| Crystal | Symmetry | Theory | Result |
|---|---|---|---|
| Hf₂GeSi₃(001) surface | Amm2 | r2SCAN | surface formation energy 1.88 J/m2 |
| VTi₅Hf₃ | P-62m | r2SCAN | atomic volume 18.9 Å^3/atom |